Computed values

[r²SCAN] monoclinic Sc4CuSeS2 in P2/m: mean density of states in a window of roughly ±0.2 eV centred on EF = 0.579 states/eV per atom
[r²SCAN] monoclinic Ca3PtCu in P21/m: mean density of states in a window of roughly ±0.2 eV centred on EF = 0.412 states/eV per atom
[PBEsol+SOC] CoNi3 in P4/nmm: mean density of states in a window of roughly ±0.2 eV centred on EF = 1.386 states/eV per atom, largest local spin magnetic moment μ_spin = 1.624 μ_B, largest absolute orbital contribution to an atom's magnetic moment = 0.072 μ_B [measured: CoNi3 (Fm-3m): ordered moment = 1.9 μB (for Co, neutron diffraction)]
[HSE] MgZrPd2 in P63/mmc: mean density of states in a window of roughly ±0.2 eV centred on EF = 0.509 states/eV per atom, total energy with respect to the Fm-3m structure = 42.17 meV/atom
[r²SCAN] tetragonal ZnCu2Ag in P4/mmm: mean density of states in a window of roughly ±0.2 eV centred on EF = 0.276 states/eV per atom, average Fermi velocity = 10.87 10⁵ m/s
[vdW-DF-C09] trigonal HfTiVS6 in P312: mean density of states in a window of roughly ±0.2 eV centred on EF = 0.507 states/eV per atom, spin polarisation in the vicinity of the Fermi level = 75.85 %, largest local spin magnetic moment μ_spin = 0.945 μ_B
[SCAN] hexagonal Sc6RuTe2 in P-62m: mean density of states in a window of roughly ±0.2 eV centred on EF = 0.959 states/eV per atom
[EV93] monoclinic Ti3Co2PtSi3 in Cm, +2% uniaxial strain along [001]: mean density of states in a window of roughly ±0.2 eV centred on EF = 0.704 states/eV per atom
[PBEsol+SOC] trigonal Hf2VS5Te in P3m1: mean density of states in a window of roughly ±0.2 eV centred on EF = 0.378 states/eV per atom, largest local spin magnetic moment μ_spin = 1.251 μ_B, largest absolute orbital contribution to an atom's magnetic moment = 0.022 μ_B
[GGA-PBEsol] rhombohedral Ta5CN4 in R-3m, at 3 GPa: mean density of states in a window of roughly ±0.2 eV centred on EF = 0.370 states/eV per atom
[BEEF-vdW] Y4AuZn in P4/mmm, -1.2% biaxial strain in the (001) plane: mean density of states in a window of roughly ±0.2 eV centred on EF = 1.563 states/eV per atom, strain-induced change in total energy = 1.794 meV/atom, ⟨σ∥⟩ (tension positive) = -0.970 GPa
[r²SCAN] monoclinic Ti4Mo3 in Cm, +2% biaxial strain in the (010) plane: mean density of states in a window of roughly ±0.2 eV centred on EF = 1.104 states/eV per atom, strain-induced change in total energy = 10.45 meV/atom, ⟨σ∥⟩ (tension positive) = 4.977 GPa
[HISS] orthorhombic FeCo5 in Cmmm: mean density of states in a window of roughly ±0.2 eV centred on EF = 0.253 states/eV per atom, spin polarisation in the vicinity of the Fermi level = -18.64 %, largest local spin magnetic moment μ_spin = 3.546 μ_B
[DFT-LDA] Ru4Ir5 in I4/mmm: mean density of states in a window of roughly ±0.2 eV centred on EF = 0.903 states/eV per atom
[BLYP] orthorhombic Sc4S3 in Cmmm: mean density of states in a window of roughly ±0.2 eV centred on EF = 0.537 states/eV per atom
[HSE] ZrAl3-type Pd3In in I4/mmm, +1% biaxial strain in the (001) plane (remark: doubtful: the average over energy may be far from the value at the Fermi level itself, and can even change the other way): mean density of states in a window of roughly ±0.2 eV centred on EF = 0.130 states/eV per atom
[DFT-LDA] hexagonal LaPd3Ni2 in P6/mmm: mean density of states in a window of roughly ±0.2 eV centred on EF = 1.010 states/eV per atom
[LDA (VWN)] trigonal Pd2Zn3 in P-3m1, +2% biaxial strain in the (0001) plane: mean density of states in a window of roughly ±0.2 eV centred on EF = 0.364 states/eV per atom
[rVV10] tetragonal Pd5Cu3 in P4/mmm, +2.25% shear strain between [100] and [001]: mean density of states in a window of roughly ±0.2 eV centred on EF = 1.091 states/eV per atom
[DFT-LDA] tetragonal Sr3Mg4La in P4/mmm: mean density of states in a window of roughly ±0.2 eV centred on EF = 0.998 states/eV per atom
[DFT-LDA] monoclinic SeTe in C2/m, -2% biaxial strain in the (001) plane (remark: doubtful: it relaxed to a cell whose proportions differ from the given one's by over 8%): mean density of states in a window of roughly ±0.2 eV centred on EF = 0.340 states/eV per atom, average Fermi velocity = 7.971 10⁵ m/s, strain-induced change in total energy = 3.779 meV/atom, ⟨σ∥⟩ (tension positive) = -1.116 GPa
[HSE] hexagonal ZrAgSn in P-62m (remark: doubtful): mean density of states in a window of roughly ±0.2 eV centred on EF = 0.418 states/eV per atom
[HISS] Ca2NiAu3Ga4 in P-4m2, +2.4% biaxial strain in the (100) plane: mean density of states in a window of roughly ±0.2 eV centred on EF = 0.342 states/eV per atom, ⟨σ∥⟩ (tension positive) = 2.595 GPa
[r²SCAN] monoclinic Ba2Pt2Au2BiAsSb2 in Pm: mean density of states in a window of roughly ±0.2 eV centred on EF = 0.329 states/eV per atom
[rev-vdW-DF2] hexagonal Re3Se2Te4 in P-6m2: mean density of states in a window of roughly ±0.2 eV centred on EF = 0.998 states/eV per atom, spin polarisation in the vicinity of the Fermi level = 12.42 %, largest local spin magnetic moment μ_spin = 0.450 μ_B
[DFT-LDA] hexagonal WNb2S6 in P-6m2, at 2 GPa: mean density of states in a window of roughly ±0.2 eV centred on EF = 0.573 states/eV per atom
[HSE] trigonal Hf6CN2 in P-31m, -1.5% biaxial strain in the (10-10) plane: mean density of states in a window of roughly ±0.2 eV centred on EF = 0.593 states/eV per atom, strain-induced change in total energy = 9.479 meV/atom, ⟨σ∥⟩ (tension positive) = -6.525 GPa
[DFT-LDA] orthorhombic Ti2Cu3Ag3 in Pmm2, +1.2% biaxial strain in the (001) plane: mean density of states in a window of roughly ±0.2 eV centred on EF = 0.732 states/eV per atom
[r²SCAN] tetragonal FeCo5Ga4 in P4/mmm, +1.6% biaxial strain in the (100) plane: mean density of states in a window of roughly ±0.2 eV centred on EF = 0.342 states/eV per atom, spin polarisation in the vicinity of the Fermi level = 38.60 %, largest local spin magnetic moment μ_spin = 2.990 μ_B
[GGA-PBEsol] AuCu4Ni2 in P-1: mean density of states in a window of roughly ±0.2 eV centred on EF = 0.531 states/eV per atom, shear modulus (VRH average) = 58.79 GPa, VRH Young's modulus = 159.6 GPa, νH = 0.357, polycrystalline P-wave velocity = 4.827 km/s, polycrystalline shear wave velocity = 2.274 km/s
[DFT-LDA] tetragonal La2TiZnAs2O2 in P-4m2, +1.5% uniaxial strain along [100]: mean density of states in a window of roughly ±0.2 eV centred on EF = 0.547 states/eV per atom
[r²SCAN] tetragonal Sr5Ag in P4/mmm: mean density of states in a window of roughly ±0.2 eV centred on EF = 1.078 states/eV per atom